Simulation summary

Compound & Space group & Case & Method & Volume [Å³ per atom] \\
\hline
Al4PN3 & P-43m & - & optB86b-vdW & 12.7 \\
AlInN$_2$ & P3m1 & -1% biaxial strain in the (0001) plane & PET-OMAD-S (machine-learned potential) & 12.7 \\